{"formula": "Ta2N", "sg": "P-31m", "case": "W impurity, rich limits from the elemental reference phases or the onset of spontaneous vacancy formation, neglecting secondary compound phases", "xc": "r2SCAN", "remark": "this method missed its lab check", "Q (V_Ta mechanism, equilibrium, Ta-rich, from the most stable site) [eV]": 6.03, "equilibrium activation energy Q for diffusion via Ta vacancies in the N-rich limit, measured from its lowest-energy site [eV]": 4.49}